- 4H-SiC (space group P63mc), Be on Si's site next to Mg on Si's site, on the hexagonal site of Si and the hexagonal site of Si, net spin 1 μB at charge -1 and 0 μB at charge -2, in a metastable form at charge -2: DD-r²SCAN (remark: the spin is unsure) configuration coordinate displacement ΔQ for the -1/-2 transition 0.80 amu^½ Å, peak atomic displacement for the -1/-2 charge-state pair 0.08 Å
- initially clean amorphous Al₂O₃ with 0.9 O atoms per nm² each replaced by 2 Br, simulation cell with a 1.11 nm² cross-section parallel to the surface: r²SCAN+rVV10 (remark: a rebuilt layer, which a real surface needn't reach; one patch of a glass that a learned potential made) vacuum level offset between the modified and unmodified surfaces (modified minus unmodified), referenced to the bulk-like region of the slab 0.64 eV
- V_Ge near the SiO₂/Si₀.₇₅Ge₀.₂₅(001) interface with Si₀.₇₅Ge₀.₂₅ coherently strained to Si, interface 2, 4.7 Å into the Si₀.₇₅Ge₀.₂₅, site coordinated by 1 Ge and 3 Si, Fermi level at the valence-band maximum of Si₀.₇₅Ge₀.₂₅, relative to Ge: HISS (remark: one site in one model; not checked against measurements) formation energy (q = +2) 4.41 eV, formation energy (q = +1) 4.09 eV, formation energy (q = -2) 5.83 eV
- hexagonal GeO₂, Cl interstitial (Clᵢ), lowest-energy structure on the migration pathway: PBEsol (remark: not checked against measurements) lowest eigenvalue of the elastic dipole tensor in charge state +1, with the Fermi level at the VBM (positive for lattice expansion) 3.1 eV, second-largest principal value of the elastic dipole tensor Pij at q = +1 with the Fermi level at the valence band edge (positive sign for expansion) 3.5 eV, maximum eigenvalue of the elastic dipole tensor Pij for q = +1 and EF = E_VBM (positive = expansive) 5.9 eV
- Ti-site Re in amorphous Ti₃₈B₂₅N₃₇, averaged over sites: RPBE on r²SCAN geometries (remark: not checked against measurements; a learned potential made the glass; the electronic state varies in some hops; sites were chosen for an easy hop of the host's atom) jump barrier into an adjacent titanium vacancy 2.13 eV, Q − Q_self for the vacancy hop, with Ti as the self-diffusing atom (barrier difference less binding) 1.09 eV
- wurtzite AlN (space group P6₃mc), Os substituting for Al (Os_Al), charge -2, spin 3/2, about C3v symmetry, nucleus: N with 4 Al at 1.87 to 1.91 Å, 3.51 Å from the atom with the most spin, mean of 6 alike: HSE06 smallest-magnitude principal value of the ¹⁴N hyperfine tensor 1.23 MHz, principal component of A(¹⁴N) with the second-largest magnitude 1.27 MHz, largest-magnitude principal value of the ¹⁴N hyperfine tensor 2.12 MHz, core spin-polarisation contribution to the ¹⁴N Fermi contact term -0.17 MHz
- Ti₂AlN (space group P6₃/mmc), MAX phase, tensile loading along [21̄1̄0] under uniaxial-stress conditions: r²SCAN (remark: past the first instability in r2SCAN) volume strain εV in tension at ε = 20% 11.2 %, volume strain εV in tension at ε = 22.5% 12.5 %, volume strain εV in tension at ε = 25% 13.1 %, volume strain εV in tension at ε = 26.2% 13.2 %
- Si (space group Fd3̄m), Si-site Re impurity at the 30-degree Shockley partial dislocation, Burgers vector 1/6⟨112⟩, line along ⟨110⟩, glide plane (111), core structure: glide set, with its core atoms paired along the line, one defect per 15.4 Å of line: HSE06 on r²SCAN geometries (remark: the same calculation in r2SCAN missed its lab check) Eb to the dislocation (Eb > 0 attractive), EF − E_VBM = 0.16 eV 0.55 eV, Eb to the dislocation (Eb > 0 attractive), EF − E_VBM = 1.11 eV 0.46 eV
- AlN (wurtzite), O content 6.25% of anion sites, compensating cation vacancies 2.08% of cation sites, (0001) film at +3% biaxial strain, Al47N45O3 cell, uniform polarization reversal through the layered hexagonal structure: HSE06 on r²SCAN+rVV10 geometries (remark: not checked against measurements) polarization switching barrier 195.2 meV per formula unit
- COH* dissociation into OH* and C* on Si-terminated HfSi(210), cell axes b < c < a: rev-vdW-DF2 (remark: not checked against measurements; the surface itself rearranges) ΔEr (each adsorbed species calculated separately) -1.02 eV
- the reaction BH3* → BH2* + H* on Ru(10-15) precovered with 1.8 acac per nm², 1.69 nm² cell, acac: acetylacetonate: rev-vdW-DF2 (remark: this method missed its lab check on clean surfaces' barriers; the barrier may be too high, as the path starts above the reactants' lowest state) forward barrier Ea,fwd, referenced to the adsorbed reactant 0.39 eV, reverse activation barrier from the separately adsorbed products 1.12 eV
- H-decorated V_N near the interface between Al₂SiO₅ and GaN(0001), depth 0.8 Å in the GaN, N-polar (0001̄) face against Al₂SiO₅, interface 2: r²SCAN (remark: one site in one model; one charge is only metastable; the passivant doesn't stay bonded at the defect; includes a wider rearrangement of the stack; its depth differs with its charge; the same calculation in HSE06 missed its lab check) Fermi level position above the GaN VBM where the stable charge state changes between +2 and +1 2.40 eV